DD-RSH-CAM gives a neutral Zn vacancy (next to 3 Se and 1 Te) in Zn4Se3Te (Amm2) (32-atom cell) (remark: doubtful: a hybrid seldom loses a moment, so this one has probably kept a false state from its start) a computed largest gap near EF of 1.822 eV, a computed HOMO-LUMO energy gap ΔEHL of 0.000 eV, a net spin magnetization integrated over the cell of 0.000 Bohr magnetons and a largest local spin magnetic moment μ_spin of 0.121 Bohr magnetons.